Calculated properties

H interstitial in amorphous In-Zn-O (In:Zn = 5:1), 174-atom cell, configuration 5
functional: r²SCAN + transition-state theory
remark: a learned potential made the glass; not checked against measurements
DH/DD at 200 °C: 2.0

interstitial H in amorphous SnO2, 156-atom sample no. 5
functional: r²SCAN + transition-state theory
remark: a learned potential made the glass; not checked against measurements
DH/DD at 100 °C: 1.7
DH/DD at 200 °C: 1.6
DH/DD at 300 °C: 1.5
DH/DD at 400 °C: 1.4

H interstitial in amorphous In-Zn-O (In:Zn = 1:5), 150-atom cell, configuration 6
functional: r²SCAN + transition-state theory
remark: a learned potential made the glass; not checked against measurements
DH/DD at 100 °C: 2.7
DH/DD at 200 °C: 1.8

H interstitial in amorphous In-Ga-O (In:Ga = 2:1), 180-atom cell, configuration 6
functional: r²SCAN + transition-state theory
remark: a learned potential made the glass; not checked against measurements
DH/DD at 100 °C: 2.8
DH/DD at 200 °C: 2.2
DH/DD at 300 °C: 1.9

H interstitial in amorphous In-Ga-Zn-O (In:Ga:Zn = 3:2:1), 174-atom cell, configuration 3
functional: r²SCAN + transition-state theory
remark: a learned potential made the glass; not checked against measurements
DH/DD at 100 °C: 2.5